wurtzite AlP in P63mc, #186 by PBEsol => min. optical phonon freq. at Γ (imag. as negative) 99.08 cm⁻¹, orientationally averaged electronic relative permittivity εr,∞ 8.417 [measured: AlP (cubic, F-43m): electronic permittivity = 7.6]
AlAuMg in F-43m, #216, on the lattice of LuAuAl by r²SCAN => min. optical phonon freq. at Γ (imag. as negative) 135.0 cm⁻¹